{"compound": "BaGaAlS4", "space_group": "P4/nbm", "method": "DFT-PBEsol", "volume [Å³/atom]": 24.9}